formula & symmetry & functional & energy of formation [eV per atom] \\
\hline
WSSe & P-3m1 & PBE+D3(BJ) & -0.75 \\
tetragonal NbTaHf₂C₄ & P4/mmm & PBE & -0.82 \\